{"formula": "Si", "sg": "Fd-3m, cubic", "case": "ordered alloy with Sb substituting for 1 of 16 Si atoms, neutral Si15Sb supercell, space group F-43m, uniaxial tension along [111], all other stress components relaxed", "xc": "r²SCAN", "remark": "on a k-mesh that may miss the band edges", "calculated HOMO–LUMO gap under 12.5% tensile strain (zero if the dopant introduces carriers) [eV]": 0.00, "calculated HOMO–LUMO gap under 15% tensile strain (zero if the dopant introduces carriers) [eV]": 0.00, "calculated HOMO–LUMO gap under 16.2% tensile strain (zero if the dopant introduces carriers) [eV]": 0.00, "calculated HOMO–LUMO gap under 17.5% tensile strain (zero if the dopant introduces carriers) [eV]": 0.00, "calculated HOMO–LUMO gap under 20% tensile strain (zero if the dopant introduces carriers) [eV]": 0.00}
{"formula": "AlN", "sg": "P63mc, hexagonal", "case": "WZ phase, relaxed [0001] tensile test, constant P = −2 GPa, σ and ε referenced to the hydrostatic state", "xc": "r²SCAN", "remark": "on a k-mesh that may miss the band edges", "calculated bandgap under a tensile strain of 0% [eV]": 4.85, "calculated bandgap under a tensile strain of 1% [eV]": 4.85, "calculated bandgap under a tensile strain of 2.5% [eV]": 4.79, "calculated bandgap under a tensile strain of 5% [eV]": 4.47, "calculated bandgap under a tensile strain of 7.5% [eV]": 4.12, "calculated bandgap under a tensile strain of 10% [eV]": 3.76}